Calculated properties

r²SCAN gives V on Ru's site at the top of the slip by 1/3[-12-10] on (10-10) in Ru (space group P63/mmc) a QTAIM charge of V in the site adjacent to the fault plane of 1.17 e, a d_min(V–X) at the site nearest the fault plane, X = any neighboring atom of 2.489 Å, a vanadium Bader net charge away from the fault (bulk-like site) of 1.17 e, a dNN(V) far from the fault of 2.63 Å and a relaxation volume far from the fault of -0.4 Å³.